Calculated properties

crystal; system; functional; remark; result
gas-phase dissociation MnCp(CO)(SMe2) → MnCp(CO) + Me2S; -; ωB97M-V//ωB97X-D3(BJ); not checked against measurements; BDE at 0 K 0.66 eV
added Al atom in a-As₂Se₃; cell average, taking the minimum-energy configuration from each cell; r2SCAN+rVV10 on r2SCAN geometries; "not checked against measurements; a learned potential made the glass; the guest binds to a flaw of the glass in some cells; a charge between them is left out, as it didn't stay on the guest"; charge-state transition level (3+/+) referenced to the VBM 0.01 eV
RuAl film growth from RuO₄–AlH₃(N(CH₃)₃) thermal ALD cycles on RuAl(110) terminated by both aluminum and ruthenium; doses: 10 Pa for 2 s then 100 Pa for 10 s, with 5 s purges; a mean-field microkinetic model on r2SCAN+rVV10//rev-vdW-DF2 (worse than guessing on published processes); "this model missed its lab check; saturation is unsure, as dense layers rebuild the surface; the slab's lower magnetic state isn't used; the cycles deposit an excess of the co-reactant's metal, with solid Al2O3 favoured; the co-reactant alone keeps depositing its own metal; not yet steady"; "net growth per cycle of aluminum at a deposition temperature of 200 °C 2e+06 atoms/nm²; net growth per cycle of ruthenium at a deposition temperature of 200 °C 0.099 atoms/nm²"
thermal atomic layer deposition of Ni₂Al₃ from NiCl₂, followed by AlI₃ and then H₂, on the Al-terminated Ni₂Al₃(10-11) surface; doses: 10 Pa for 2 s then 100 Pa for 10 s then 100 Pa for 10 s, with 5 s purges; a mean-field microkinetic model on r2SCAN+rVV10//rev-vdW-DF2 (worse than guessing on published processes); "this model missed its lab check; growth may be false or begin too cold, as the functionals may put it too far downhill; growth from the precursor alone may be false; no growth of Ni2Al3"; "net growth per cycle of aluminum at a deposition temperature of 100 °C 0.00 atoms/nm²; net growth per cycle of nickel at a deposition temperature of 100 °C 0.00 atoms/nm²; net growth per cycle of aluminum at a deposition temperature of 300 °C -0.0081 atoms/nm²; net growth per cycle of nickel at a deposition temperature of 300 °C 0.035 atoms/nm²"
hydroxyl-covered (0001) face of alpha-Al₂O₃ bearing 15.3 bridged OH groups per square nanometre; "C atom (in C5CrO5; bonded to O and Cr; one of 5 alike) of the adsorbed product of the step Cr(CO)6 → Cr(CO)5* + CO, surface coverage 0.73 nm⁻²"; r2SCAN ΔSCF on r2SCAN+rVV10 geometries; "not checked against measurements; the product may have lower forms; less sure, as electrons probably drifted into a level that the hole pulls down"; "C 1s core-electron binding energy shift (ΔCEBE) relative to the C with bonded neighbours O and Cr in Cr(CO)₆ vapour -2.15 eV; final-state effect on the C 1s CLS relative to gaseous Cr(CO)₆ (C bonded to O and Cr) -0.89 eV"
polar orthorhombic (Pca21) Hf₀.₇₅Zr₀.₂₅O₂ with Ge on 3.12% of the cation sites; stress-free, single Hf₂₃Zr₈GeO₆₄ special quasirandom structure, collective polarization reversal through the nonpolar tetragonal intermediate; r2SCAN+rVV10; -; "VTS per cation 33.37 Å³; theoretical VBM–CBM gap (at the transition state) 4.84 eV"
C replacing O, with added H, close to the interface of the a-SiO₂/a-InGaZnO₄ heterostructure, model no. 2; 3.4 Å deep in a-InGaZnO₄, measured from interface 2; HISS; "one site in one model; includes a wider rearrangement of the stack; not checked against measurements"; "Eb(H) at constant q = +3 (vs. free H atom, Eb > 0 means bound) 2.87 eV; Eb(H) at constant q = +2 (vs. free H atom, Eb > 0 means bound) 2.49 eV; Eb(H) at constant q = +1 (vs. free H atom, Eb > 0 means bound) 3.66 eV; Eb(H) at constant q = 0 (vs. free H atom, Eb > 0 means bound) 3.56 eV"
GaAs (F-43m) with Zr on 1.56% of the Ga sites (3.4×10²⁰ cm⁻³); periodic array of neutral dopants, at the undoped r2SCAN lattice, no spin-orbit coupling; LAK on r2SCAN geometries; not checked against measurements; "theoretical average position of the spin-majority impurity-derived gap band with respect to the valence band top 1.27 eV; theoretical in-gap impurity band minimum above the VBM (majority spin) 1.16 eV; theoretical in-gap impurity band (IB) upper edge for majority spin (VBM = 0) 1.34 eV; proportion of majority-spin in-gap impurity band states occupied by electrons 50 %; proportion of the impurity-induced majority-spin gap states residing on zirconium 70 %; in-gap IB weight on the NN atoms of Zr (majority spin, ↑) 4 %"
reaction Cu(hfac)(cod)* → Cu(cod)* + hfac* on Al-terminated θ-CuAl2(001) precovered with 1.6 hfac per nm²; 1.83 nm² cell, cod: 1,5-cyclooctadiene, hfac: hexafluoroacetylacetonate; r2SCAN+rVV10//rev-vdW-DF2; "the same calculation in rev-vdW-DF2 missed its lab check on clean surfaces' barriers; the surface itself rearranges; the layer rearranges into a higher form than its reference, and a lower one may exist; an adsorbed state may be short-lived; it may split as it lands; the barrier may be far too high, as the path may not begin at the reactant's lowest pose"; activation energy from the adsorbed reactant 0.99 eV
gaseous TaCl4(NEt2); name: tetrachloro(diethylamido)tantalum; binary-encounter-Bethe (BEB) theory on G0W0 levels//ωB97X-D3(BJ); not checked against measurements; "total ionization cross section at an incident electron energy of 70 eV 32.0 Å²; total ionization cross section at an incident electron energy of 100 eV 30.9 Å²; total ionization cross section at an incident electron energy of 200 eV 24.1 Å²; total ionization cross section at an incident electron energy of 500 eV 13.9 Å²; total ionization cross section at an incident electron energy of 1000 eV 8.38 Å²"
R-3c α-Ga₂O₃ with 1.56% Ti_Ga (Ti concentration 6.5×10²⁰ cm⁻³); periodic array of neutral dopants, undoped r2SCAN lattice, site symmetry 1, no SOC; r²SCAN; "not checked against measurements; another form is close in energy, and other methods may prefer it; dopant states pin the Fermi level, so the carrier count is an estimate"; "mean position of the second-lowest minority-spin-channel Ti-d state in the conduction band with respect to the valence-band top 6.37 eV; onset of the second-lowest minority-spin Ti-d level in the conduction band above E_VBM 6.29 eV; upper edge of the second-lowest spin-minority Ti d level lying in the CB, above E_VBM 6.41 eV; filling of the second-lowest minority-channel Ti d resonance in the conduction band 0.0 %; share of the second-lowest minority-spin Ti d level in the conduction band residing on Ti 53 %"
first transition state in the aqueous cleavage of the Si-C bond of Si(OH)3-CH3 (a cluster model of a low-k organosilicate) by acid hydrolysis with H3O⁺; "no further explicit waters, etchant at 1 mol/L, direct path with no adduct; at this point: H transfer"; B3LYP-D4/C-PCM; -; "Si-C bond distance (bond to the leaving group) 1.962 Å; magnitude of the imaginary frequency ν‡ 688 cm-1"